Calculated properties

compound & space group & functional & incompressibility [GPa] \\
\hline
FeIrB2O6 & R-3, no. 148 & r2SCAN+U & 217 \\
Al3Ga5PdO14 & Cm, no. 8 & r²SCAN & 176 \\